With M06-HF, we obtain for AlYLi₂SeS₃ (space group No. 6) (with the lattice vectors of Li₂YScSeS₃) a calculated band gap of 6.8 eV.